Simulation summary

Crystal & Space group & Case & Functional & Result \\
\hline
monoclinic Na4ZrCO6(100) surface & C2 & 14.0 Å thick film & DFT-PBE & calculated direct band gap 3.086 eV \\
2H-molybdenum(IV) telluride & - & two-dimensional structure, layer count 3 & rev-vdW-DF2 & conduction-band effective mass 0.52 m_e \\